SevenNet-0 (machine-learned potential) predicts that Rb2MgHF3 (space group Immm) has an isotropic shear modulus μ (Hill approximation) of 19.34 GPa, a modulus of elasticity (Hill average) of 48.35 GPa, a νH of 0.250, an aggregate compressional wave velocity VP of 4.125 km/s, a polycrystalline shear wave velocity of 2.382 km/s and a θD^el of 302.6 K.
PBEsol predicts that intermetallic MgHfNi2Bi2 (space group I-42d) has an isotropic shear modulus μ (Hill approximation) of 54.43 GPa, a modulus of elasticity (Hill average) of 137.8 GPa, a C11 of 179.8 GPa, a C12 of 59.56 GPa, a C13 of 56.42 GPa and a C33 of 178.0 GPa.
r2SCAN predicts that CdIn2SnAs3P (space group Cm) has an isotropic shear modulus μ (Hill approximation) of 28.84 GPa, a modulus of elasticity (Hill average) of 74.40 GPa, an alloy formation enthalpy from the I-42m parent compounds CdIn2SnAs4 and CdIn2SnP4 of 2.448 meV per atom, a νH of 0.290, an aggregate compressional wave velocity VP of 4.261 km/s and a polycrystalline shear wave velocity of 2.318 km/s.
rigid-ion Morse (force field) gives Ca4ZnO5 (space group I4) an isotropic shear modulus μ (Hill approximation) of 67.44 GPa, a modulus of elasticity (Hill average) of 170.1 GPa, a C11 of 242.5 GPa, a C12 of 77.97 GPa, a C13 of 50.12 GPa and a C33 of 230.4 GPa.
SevenNet-0 (machine-learned potential) gives Fe5B2 (space group Cmmm) an isotropic shear modulus μ (Hill approximation) of 83.94 GPa, a modulus of elasticity (Hill average) of 225.5 GPa, a νH of 0.343, an aggregate compressional wave velocity VP of 6.946 km/s, a polycrystalline shear wave velocity of 3.393 km/s and a θD^el of 530.5 K.
MACE-MPA-0 (machine-learned potential) gives InAsP2Se6 (space group P2_1) (remark: doubtful: it relaxed to a cell whose proportions differ from the given one's by over 8%) an isotropic shear modulus μ (Hill approximation) of 3.74 GPa, a modulus of elasticity (Hill average) of 9.56 GPa, a highest phonon frequency at q = 0 for the cell used in the calculation of 455.6 1/cm, a νH of 0.277, an aggregate compressional wave velocity VP of 1.742 km/s and a polycrystalline shear wave velocity of 0.967 km/s.
SevenNet-0 (machine-learned potential) gives Zr2Ti3Ge4 (space group P21/c) an isotropic shear modulus μ (Hill approximation) of 39.98 GPa, a modulus of elasticity (Hill average) of 107.8 GPa, a νH of 0.348, an aggregate compressional wave velocity VP of 5.115 km/s, a polycrystalline shear wave velocity of 2.471 km/s and a θD^el of 319.3 K.
SevenNet-0 (machine-learned potential) predicts that aluminum indium oxide (Al3In5O12) (space group Imm2) has an isotropic shear modulus μ (Hill approximation) of 40.74 GPa, a modulus of elasticity (Hill average) of 111.7 GPa, a highest phonon frequency at q = 0 for the cell used in the calculation of 795.8 1/cm, a νH of 0.371, an aggregate compressional wave velocity VP of 5.857 km/s and a polycrystalline shear wave velocity of 2.651 km/s.
SevenNet-0 (machine-learned potential) gives intermetallic Fe3GaAl (space group R-3m) an isotropic shear modulus μ (Hill approximation) of 41.86 GPa, a modulus of elasticity (Hill average) of 112.0 GPa, a C11 of 214.8 GPa, a C12 of 133.2 GPa, a C13 of 49.42 GPa and a C33 of 174.0 GPa.
PET-OMAD-S+D3(BJ) (machine-learned potential) gives aluminum gallium telluride (AlGa3Te10) (space group P1) an isotropic shear modulus μ (Hill approximation) of 20.58 GPa, a modulus of elasticity (Hill average) of 51.13 GPa, a highest phonon frequency at q = 0 for the cell used in the calculation of 346.6 1/cm, an alloy formation enthalpy from the C2/m parent compounds Al2Te5 and Ga2Te5 of 1.051 meV per atom and a νH of 0.242.
PBEsol predicts that YSc3Al2N6 (space group Cm) has an isotropic shear modulus μ (Hill approximation) of 135.0 GPa, a modulus of elasticity (Hill average) of 332.6 GPa, an alloy formation enthalpy from the C2/m parent compounds Sc2AlN3 and Y2AlN3 of 27.50 meV per atom, a νH of 0.232, an aggregate compressional wave velocity VP of 9.136 km/s and a polycrystalline shear wave velocity of 5.397 km/s.
PET-OMat-S (machine-learned potential) predicts that manganese rhodium germanide (Mn2Rh3Ge) (space group Cmmm) has an isotropic shear modulus μ (Hill approximation) of 67.96 GPa, a modulus of elasticity (Hill average) of 179.5 GPa, a νH of 0.321, an aggregate compressional wave velocity VP of 5.177 km/s, a polycrystalline shear wave velocity of 2.661 km/s and a θD^el of 366.7 K.